Computed values

formula	space group	system	method	remark	result
Sr2YNbO6	P21/c	holes	HSE06+SOC	The holes are so heavy that they may hop rather than move in bands, which the calculation assumes	thermoelectric power at 300 K and a carrier density of 1e+18 cm⁻³ 810 μV K⁻¹; thermoelectric power at 300 K and a carrier density of 1e+19 cm⁻³ 612 μV K⁻¹; thermoelectric power at 300 K and a carrier density of 1e+20 cm⁻³ 413 μV K⁻¹; thermoelectric power at 300 K and a carrier density of 1e+21 cm⁻³ 214 μV K⁻¹
Na3LiZnTeO6	#5	-	r²SCAN	-	per-axis rms displacement of Na atoms from equilibrium at 298 K 0.101 Å; per-axis rms displacement of Li atoms from equilibrium at 298 K 0.120 Å; per-axis rms displacement of Zn atoms from equilibrium at 298 K 0.079 Å; per-axis rms displacement of Te atoms from equilibrium at 298 K 0.059 Å; per-axis rms displacement of O atoms from equilibrium at 298 K 0.079 Å